DFT results

compound & symmetry & case & method & remark & result & experimental value \\
\hline
orthorhombic MgSnO₃ (magnesium metastannate) & #62 & - & r2SCAN+rVV10 & - & calculated minimum direct band gap 3.097 eV & - \\
GaAl2B2Sb5 & R3m & -1.5% uniaxial strain along [0001] & r2SCAN0 & - & calculated minimum direct band gap 0.983 eV; strain energy Es 2.599 meV per atom; uniaxial stress (+ tensile, − compressive) -2.321 GPa & - \\
trigonal Bi₂CaO₆ & #162 & - & HSE06 & - & calculated minimum direct band gap 2.748 eV & - \\
AgInRuH6 & P312 & - & HSE06 & - & calculated minimum direct band gap 2.778 eV; mh* (harmonic average over directions) 0.587 m₀ & - \\
trigonal K₂PbSe₂ & #164 & - & LDA & - & calculated minimum direct band gap 1.574 eV & - \\
tetragonal Ge₂Si₃Sn & #119 & -1.2% uniaxial strain along [001] & LDA (VWN) & doubtful: the gap is so narrow that the bands may be crossed or inverted & calculated minimum direct band gap 0.099 eV & - \\
β-Si3N4 & P63/m & - & r2SCAN+SOC & - & calculated minimum direct band gap 5.204 eV & Si3N4 (γ, spinel, Fd-3m): band gap = 5.05 eV (direct) \\
rhombohedral TlPF₆ (thallium(I) hexafluorophosphate) & #148 & on the lattice of TlAsF6 & HSE06 & doubtful & calculated minimum direct band gap 7.634 eV & - \\
wurtzite zinc(II) selenide & #186 & +0.5% uniaxial strain along [11-20] & PBE0 & - & calculated minimum direct band gap 3.079 eV & unstrained ZnSe (wurtzite, P63mc): band gap = 2.8 eV (0 K, direct) \\
monoclinic Ca₃WO₆ (tricalcium tungstate) & #12 & - & PBEsol & - & calculated minimum direct band gap 3.143 eV & - \\
rhombohedral GePb₄S₄Se & #160 & on the lattice of Pb4SnS4Se & PBEsol & - & calculated minimum direct band gap 0.297 eV & - \\
alpha-CdSO4 & Pmn21 & at 8 GPa & HSE06 & - & calculated minimum direct band gap 6.088 eV & - \\
tetragonal Cu₅F₈La & #119 & - & HSE06 & - & calculated minimum direct band gap 3.078 eV & - \\
trigonal As₃Ga₅InSb₃ & #156 & - & r2SCAN50 & - & calculated minimum direct band gap 2.370 eV & - \\
Sn2S3Te & P-3m1 & +1% biaxial strain in the (0001) plane & HSE06+D3(BJ) & - & calculated minimum direct band gap 1.292 eV; strain energy Es 2.076 meV per atom; ⟨σ∥⟩ (tension positive) 1.360 GPa & - \\
InGa2AlP4 & Amm2 & - & PBEsol & - & calculated minimum direct band gap 1.310 eV & - \\